{"formula": "FePtPdNi", "sg": "Pmmm", "xc": "DFT (PBE)", "electronic DOS in a window of about ±0.4 eV centered on the Fermi energy [states/eV per atom]": 0.897, "spin polarization near the Fermi level [%]": -50.39, "maximum local spin moment [Bohr magnetons]": 3.078}
{"formula": "SrPd3Pt2", "sg": "Cmmm", "xc": "r²SCAN+rVV10", "electronic DOS in a window of about ±0.4 eV centered on the Fermi energy [states/eV per atom]": 0.702}
{"formula": "B2 AuMg", "case": "neutral vacancy on the Mg sublattice (VMg), supercell size: 32 atoms", "xc": "DFT (PBE)", "electronic DOS in a window of about ±0.4 eV centered on the Fermi energy [states/eV per atom]": 0.283}
{"formula": "PbHCl", "sg": "P6₃/mmc", "xc": "vdW-DF-C09", "electronic DOS in a window of about ±0.4 eV centered on the Fermi energy [states/eV per atom]": 0.094}
{"formula": "PtNi₃Al₄", "sg": "C2/m", "case": "Zn-on-Pt substitution (ZnPt), 1 of 4 replaced", "xc": "DFT (PBE)", "electronic DOS in a window of about ±0.4 eV centered on the Fermi energy [states/eV per atom]": 0.355}
{"formula": "Nb₂W₂SSe₇", "sg": "Pm", "xc": "r²SCAN+rVV10", "remark": "doubtful", "electronic DOS in a window of about ±0.4 eV centered on the Fermi energy [states/eV per atom]": 0.350}
{"formula": "NbMoSSe₃", "sg": "P3m1", "xc": "DFT-LDA", "remark": "doubtful", "electronic DOS in a window of about ±0.4 eV centered on the Fermi energy [states/eV per atom]": 0.378}
{"formula": "NbMoS₄", "sg": "Cm", "case": "As-on-S substitution (AsS) (site 1 of 4), 1 of 24 replaced", "xc": "GFN1-xTB (tight binding)", "remark": "doubtful: it relaxed to a cell whose proportions differ from the given one's by over 8%", "electronic DOS in a window of about ±0.4 eV centered on the Fermi energy [states/eV per atom]": 0.602}
{"formula": "Cd₂Al₅", "sg": "I4/mmm", "case": "Ag-on-Cd substitution (AgCd), 1 of 10 replaced", "xc": "revPBE+D3(BJ)", "electronic DOS in a window of about ±0.4 eV centered on the Fermi energy [states/eV per atom]": 0.363}
{"formula": "Co₄NiCu", "sg": "Cm", "xc": "DFT (PBEsol)", "electronic DOS in a window of about ±0.4 eV centered on the Fermi energy [states/eV per atom]": 1.010, "spin polarization near the Fermi level [%]": -63.86, "maximum local spin moment [Bohr magnetons]": 1.704}
{"formula": "HfMo₂", "sg": "Fd-3m", "case": "Ti-on-Hf substitution (TiHf), 1 of 8 replaced", "xc": "DFT (PBEsol)", "electronic DOS in a window of about ±0.4 eV centered on the Fermi energy [states/eV per atom]": 0.585}
{"formula": "MgCu", "sg": "P4mm", "case": "neutral vacancy on the Cu sublattice (VCu) (14-fold site), supercell size: 24 atoms", "xc": "r2SCAN meta-GGA", "electronic DOS in a window of about ±0.4 eV centered on the Fermi energy [states/eV per atom]": 0.322}
{"formula": "Hf7TiC4N4", "sg": "Pmm2", "case": "Mo substituting for Hf (site 5 of 5), 1 in 14", "xc": "TPSS", "electronic DOS in a window of about ±0.4 eV centered on the Fermi energy [states/eV per atom]": 0.254}
{"formula": "HfNb₂CN₂", "sg": "P-3m1", "xc": "DFT (PBEsol)", "electronic DOS in a window of about ±0.4 eV centered on the Fermi energy [states/eV per atom]": 0.364}
{"formula": "TiNb₂CN₂", "sg": "P-3m1", "xc": "MS2", "electronic DOS in a window of about ±0.4 eV centered on the Fermi energy [states/eV per atom]": 0.420}
{"formula": "HfTi₅N₆", "sg": "C2/m", "xc": "DFT-LDA", "electronic DOS in a window of about ±0.4 eV centered on the Fermi energy [states/eV per atom]": 0.393}
{"formula": "W₃MoSi₈", "sg": "C2/m", "case": "neutral H interstitial defect (Hᵢ), supercell size: 36 atoms", "xc": "DFT (PBE)", "electronic DOS in a window of about ±0.4 eV centered on the Fermi energy [states/eV per atom]": 0.146}
{"formula": "WC-type niobium(III) nitride", "xc": "DFT (PBE)", "electronic DOS in a window of about ±0.4 eV centered on the Fermi energy [states/eV per atom]": 0.125}
{"formula": "TiSnSe₄", "sg": "P-3m1", "case": "vanadium-on-Ti substitution, doped at 1 in 4, biaxially strained by +1% in the (0001) plane", "xc": "PBE+D3(BJ)", "electronic DOS in a window of about ±0.4 eV centered on the Fermi energy [states/eV per atom]": 0.354, "spin polarization near the Fermi level [%]": 38.02, "total magnetization of the cell [Bohr magnetons]": 1.359, "maximum local spin moment [Bohr magnetons]": 1.389}
{"formula": "TiRuIr₂O₈", "sg": "Cmm2", "case": "neutral vacancy on the Ir sublattice (VIr) (site 2 of 2), supercell size: 24 atoms", "xc": "DFT (PBE)", "electronic DOS in a window of about ±0.4 eV centered on the Fermi energy [states/eV per atom]": 0.579}
{"formula": "CoWP", "sg": "Pnma", "xc": "rev-vdW-DF2", "electronic DOS in a window of about ±0.4 eV centered on the Fermi energy [states/eV per atom]": 0.642}
{"formula": "Zr3O", "sg": "P6322", "xc": "DFT (PBEsol)", "electronic DOS in a window of about ±0.4 eV centered on the Fermi energy [states/eV per atom]": 0.687}
{"formula": "Pd2CdHg3Al2", "sg": "Pm", "xc": "DFT (PBEsol)", "electronic DOS in a window of about ±0.4 eV centered on the Fermi energy [states/eV per atom]": 0.335, "ΔH_mix relative to PdCd₂Al (Pm) and PdHg₂Al (Pm) [meV/atom]": -12.50}
{"formula": "NbMoCN", "sg": "P3m1", "xc": "DFT (PBEsol)", "electronic DOS in a window of about ±0.4 eV centered on the Fermi energy [states/eV per atom]": 0.365}
{"formula": "TaNbP₂", "sg": "Pmm2", "xc": "r2SCAN meta-GGA", "electronic DOS in a window of about ±0.4 eV centered on the Fermi energy [states/eV per atom]": 0.193}
{"formula": "LiGe", "sg": "I41/a", "xc": "DFT (PBE)", "electronic DOS in a window of about ±0.4 eV centered on the Fermi energy [states/eV per atom]": 0.165}
{"formula": "MgAg₃", "sg": "I4/mmm", "case": "neutral Mg on the Ag site (MgAg) (site 1 of 2), supercell size: 32 atoms", "xc": "PBE+D3(BJ)", "electronic DOS in a window of about ±0.4 eV centered on the Fermi energy [states/eV per atom]": 0.271}
{"formula": "NbMoRu₂", "sg": "P4/mmm", "xc": "DFT (PBEsol)", "electronic DOS in a window of about ±0.4 eV centered on the Fermi energy [states/eV per atom]": 1.069}
{"formula": "TaNbC₂", "sg": "P-6m2", "case": "W-on-Nb substitution (WNb), 1 of 8 replaced", "xc": "optB88-vdW", "electronic DOS in a window of about ±0.4 eV centered on the Fermi energy [states/eV per atom]": 0.404}
{"formula": "1T-platinum(IV) selenide", "sg": "P-3m1", "case": "P-on-Se substitution (PSe), doped at 1 in 18, biaxially strained by -1.5% in the (0001) plane", "xc": "DFT (PBE)", "remark": "doubtful: the average over energy may be far from the value at the Fermi level itself, and can even change the other way", "electronic DOS in a window of about ±0.4 eV centered on the Fermi energy [states/eV per atom]": 0.243}
{"formula": "ZrSeTe", "sg": "P-3m1", "case": "N-on-Se substitution (NSe), 1 of 8 replaced", "xc": "DFT-LDA", "electronic DOS in a window of about ±0.4 eV centered on the Fermi energy [states/eV per atom]": 0.272}
{"formula": "2H-TaSe2", "sg": "P63/mmc", "xc": "PBE+D3(BJ)", "remark": "doubtful", "electronic DOS in a window of about ±0.4 eV centered on the Fermi energy [states/eV per atom]": 0.644}